Simulation summary

crystal & system & theory & remark & saddle-point energy with respect to the gaseous reactant [eV] & change in apparent activation energy relative to the clean surface, both measured from the gas phase [eV] \\
\hline
MoOCl$_4$* dissociation to MoOCl$_3$* + Cl* on O/Mo(321) with 10.8 O atoms/nm² & supercell area of 1.11 nm² & rev-vdW-DF2 & this method missed its lab check on clean surfaces' barriers; the barrier may be too high, as the path starts above the reactants' lowest state; the layer rearranges into a higher form than its reference, and a lower one may exist & -2.50 & 4.29 \\